DFT results

Calculations on Si on Zr's site in monoclinic ZrO2 (space group P21/c) (net spin 0 μB at charge 0 and 1 μB at charge -1, in a metastable form at charge -1) with HISS (remark: such values missed their lab check) yield a reorganization energy in charge state 0, from the optimized geometry of charge state -1 of 0.99 eV, a S (q = 0, from the q = -1 geometry) of 21, a 1D effective phonon energy ħΩ, charge 0, 0/-1 CCD of 39 meV and a 1D effective phonon energy ħΩ, charge -1, 0/-1 CCD of 38 meV.
With HSE06, we obtain for N on O's site in amorphous In-Ga-Zn oxide (In:Ga:Zn = 1:3:2) (at an O site originally bonded to Ga at 1.86 Å, Ga at 1.87 Å, Ga at 2.19 Å, In at 2.30 Å, Fermi level at the conduction band minimum, against ½N2 and ½O2) (remark: a learned potential made the glass; not checked against measurements, and a related check on crystals missed; a single hole may be bound too weakly; one site in one model) a formation energy of the defect in the 0 charge state of 4.95 eV.
Calculations on an O atom (bonded to 2 Si at 1.64 to 1.65 Å with an angle of 141°; 0.1 Å into the Si from the interface) in a stack of (001)Si/HfSiO4 structure with HSE06 (remark: one small model of the interface) yield a ground-state O partial charge from intrinsic atomic orbitals of -0.90 e.
With RPBE on r²SCAN+rVV10 geometries, we obtain for one Mo atom on free-standing monolayer graphene with a pore from four removed atoms (one C and its three nearest neighbours) edged by 6 atoms each bearing one H (remark: not checked against measurements; may not be converged; leaving the opening costs more) an activation energy for penetration of the sheet from the site where it lands of 0.32 eV.
With transition-state theory on r²SCAN+rVV10, we obtain for bis(tert-butylimido)bis(dimethylamido)molybdenum adsorbed on a full inhibitor layer of ethanol (bound by EtOH → C2H5O* + ½ H2; 6.7 per nm²) on bare W(110) (1.48 nm² cell) (remark: not checked against measurements; with estimated vibrations) an Arrhenius activation energy E_a,des for desorption of the intact molecule, T = 250 °C of 0.70 eV, a base-10 logarithm of the Arrhenius A factor for non-dissociative desorption in s⁻¹ at 250 °C of 19.7, a decadic logarithm of the molecular desorption rate constant in s⁻¹ at 150 °C of 11.4 and a decadic logarithm of the molecular desorption rate constant in s⁻¹ at 250 °C of 13.0.
With r²SCAN+rVV10, we obtain for polar o-ZrO2 with 3.12% of the cations replaced by Ca and 1.56% of the O sites left vacant as compensation ((001) layer biaxially strained by 0%, one Zr31CaO63 quasirandom cell, no configurational averaging) a volume per cation of 34.07 Å^3, an average anion off-centring along the polar direction, relative to the fluorite sites of 0.276 Å and a (σ_xx + σ_yy)/2 with z along the plane normal, tensile positive of 0.0 GPa.
With harmonic transition-state theory on r²SCAN+rVV10//rev-vdW-DF2, we obtain for the elementary step SiHI3* → SiI3* + H* on the Si-terminated (011) surface of IrSi (axes b < a < c) (remark: the same calculation in rev-vdW-DF2 missed its lab check on barriers; the path may rise further; it probably has a faster way to split; only an estimate, as no saddle converged; a reactant or product has no intact minimum; further bonds break past the saddle) a log10 k_b (s⁻¹ per site, unit coverages) at 300 °C of -3.4.
Calculations on (H2)_i in a-GaZnO (Ga:Zn = 1:1) with DD-PBE0 (remark: a learned potential made the glass; not checked against measurements) yield a standard deviation over void-adjacent sites of the lowest single-step barrier for H2 dissociation into a metal-bound H and a hydroxyl in charge state 0 of 0.37 eV and a standard deviation σ over sites neighbouring voids of the smallest energy barrier for H2 to reach another site in one jump in the 0 charge state of 0.44 eV.
With ωB97M-V/C-PCM//B3LYP-D4, we obtain for the aqueous oxidation of the Si-H bond of Si(NH2)3-H (a cluster model of hydrogen-rich nitride or polysilazane) by HO2⁻ (3 further explicit waters, etchant at 1 mol/L, multistep oxidation) (remark: this method missed its lab check) a free energy of the pre-reaction complex with respect to the isolated reactants at 25 °C of 26.8 kJ mol⁻¹, a G_rel of the 1st TS (forming Si–O bond, 25 °C, zero at separated reactants) of 40.1 kJ mol⁻¹, a Gibbs free energy of the intermediate (adduct) relative to the separated reactants at 25 °C of 22.3 kJ mol⁻¹ and a ΔG of the product complex vs. separated reactants (25 °C) of -430.3 kJ mol⁻¹.
With PBEsol, we obtain for the band of the rock of CH3 bonded to N (the 2nd highest in wavenumber of 4 such; one mode per cell) at the reacting site after the step N-H* + SiMe3(NMe2) → N-SiMe2(NMe2)* + CH4 on (0001) surface of β-Si3N4 bearing 6.0 NH2 and 6.0 NH per square nanometer (A_cell = 1.5 nm²) (remark: not checked against measurements; the product may have lower forms; rough, from few k-points) a sum of the two in-plane components of the infrared intensity per cell of 1.6 km/mol.
With PBEsol at r²SCAN's lattice, we obtain for a complex of a N interstitial and a N interstitial in baddeleyite-type hafnium(IV) oxide (charge 0, C1 symmetry, local vibrational mode: the only one, mainly a stretch of N-N) (remark: its lab check passed, but had no case like this) a mode frequency (harmonic) of 1954 1/cm.
With r2SCAN, we obtain for polar o-Hf0.5Zr0.5O2 with 6.25% of the cations replaced by Sc and 1.56% of the O sites left vacant as compensation ((111) layer biaxially strained by +3%, one Hf15Zr15Sc2O63 quasirandom cell, no configurational averaging) (remark: not checked against measurements) an a-axis lattice constant of 5.325 Å, a cell length b of 5.113 Å and a c-axis lattice parameter of 5.135 Å.
Calculations on the aqueous reaction HF + H3FO6Si4 (SMILES F[Si]12O[SiH]3O[SiH](O[SiH](O3)O1)O2) → H4F2O6Si4 (SMILES O[SiH]1O[SiH]2O[SiH](O1)O[Si](F)(F)O2) (undissociated molecules at 1 mol/L in pure water, no explicit solvent) with r²SCAN-D4/SMD//B3LYP-D4 (remark: checked against only a few measurements; the continuum hydrates HF too weakly) yield a Δ_rG(25 °C) of -89.4 kJ mol⁻¹.
With r²SCAN+rVV10, we obtain for the ZrSe2/Ga2Se3 heterobilayer with polar α-In2Se3-type Ga2Se3 ((1×1)/(1×1) heterostructure, polar layer lattice-matched by strain and polarized away from the ZrSe2 on its six-coordinate side) (remark: not checked against measurements) a calculated band gap of 0.80 eV.
Calculations on Hf diffusing by the vacancy mechanism in Mo (molybdenum) (space group #229) (Mo-site substitutional–vacancy pair, vacancy also on the Mo site) with r2SCAN yield a q_Bader(Hf) at the transition state of 1.20 e, a magnetic moment of Hf at the transition state of 0.0 Bohr magnetons, a relaxation volume ΔV_rel at the transition state of -1.6 Å^3 and a shortest Hf-Mo interatomic distance at the saddle point of 2.75 Å.
Calculations on polar orthorhombic (Pca21) HfO2 with La on 12.5% of the cation sites and Ta on 12.5% of the cation sites (stress-free, one quasi-random Hf24La4Ta4O64 cell, uniform polarization reversal with the polar and spacer layers swapping roles) with PBEsol (remark: the same calculation in r2SCAN+rVV10 missed its lab check; the polar phase is strongly distorted; real films switch at far lower fields) yield an intrinsic E_c from the steepest slope of the path (forward) of 6.1 MV/cm and a backward intrinsic coercive field (maximum-slope estimate from the switching path) of 8.0 MV/cm.
With HSE06, we obtain for N-site W substitutional in a freestanding hexagonal BN sheet (remark: the spin is unsure; such sites, shapes and spins missed their lab check) a N_↑ − N_↓ (q = +1) of 0.0 Bohr magnetons.
With r2SCAN, we obtain for an O atom (bonded to 1 In, 1 Ga and 1 Zn at 1.83 to 2.10 Å) in amorphous InGaZnO4 with a low mass density of 4.75 g cm⁻³ (non-defective cell, melt-quench realization 4) (remark: such values missed their lab check; a learned potential made the glass) a ¹⁷O quadrupole coupling C_Q (eQV_zz/h) of 5.56 MHz and a quadrupolar asymmetry parameter η_Q of 0.13.
Calculations on the gas-phase dissociative electron attachment e⁻ + OF2 → OF + F⁻ with CCSD(T)//ωB97X-D3(BJ) (remark: not checked against measurements) yield a thermodynamic threshold (T = 0 K) of -1.72 eV.
With PBE0-D3(BJ)//ωB97X-D3(BJ), we obtain for gaseous Ti(OiPr)3 (name: triisopropoxotitanium) (remark: not checked against measurements) a vertical ionization energy of 6.62 eV, a first adiabatic ionization energy of 6.29 eV, an adiabatic electron affinity (AEA) of -0.04 eV and an E(neutral) − E(anion) at the anion's equilibrium geometry of 0.08 eV.
With optB88-vdW//rev-vdW-DF2, we obtain for the CH3O adlayer on the Si-terminated NbSi2(10-12) surface (lateral cell area: 1.53 nm²) (remark: not checked against measurements) a mean formation energy per adsorbate at 0.7 per nm², referenced to CH4(g), H2O(g) and H2(g) of -0.37 eV, a mean formation energy per adsorbate at 2.6 per nm², referenced to CH4(g), H2O(g) and H2(g) of -0.29 eV and a mean formation energy per adsorbate at 3.9 per nm², referenced to CH4(g), H2O(g) and H2(g) of -0.22 eV.
With LDA, we obtain for polar orthorhombic HfO2 (S.G. 29, Pca21), 4.69% O site vacancies, uncompensated (zero stress, Hf32O61 supercell, single domain, axis 1 ∥ long axis, axis 3 ∥ P (fluorite reference)) (remark: not checked against measurements) a piezoelectric tensor component d33 of -4.9 pm/V, a piezoelectric tensor component d31 of -0.5 pm/V, a piezoelectric tensor component d32 of -1.7 pm/V, a piezoelectric tensor component d15 of -0.9 pm/V, a piezoelectric tensor component d24 of 7.8 pm/V and a film piezoelectric modulus d33,f under substrate clamping, along c of -5.72 pm/V.
Calculations on the elementary step Al(CH3)2Cl* → Al(CH3)2* + Cl* at the Al/Ni-terminated (110) surface of NiAl with r²SCAN+rVV10//rev-vdW-DF2 (remark: the same calculation in rev-vdW-DF2 missed its lab check; the saddle has no imaginary mode on a rigid slab) yield a forward barrier E_a,fwd, referenced to the adsorbed reactant of 0.13 eV and an E_TS relative to the gas-phase reactant of -1.15 eV.
Calculations on the reaction Al* + 3 F* + 2 NH3(g) → Al vacancy + AlF3(NH3)2(g) at a top Al atom (originally bonded to 2 O and 2 F) on non-crystalline Al2O3 with 7.2 F atoms per square nanometre (A = 1.11 nm² per surface cell) with HSE06-D3(BJ)//r²SCAN+rVV10 (remark: not checked against measurements; one patch of a glass that a learned potential made; the surface is metastable, as it has a lower form) yield a total reaction energy per atom removed of 0.50 eV.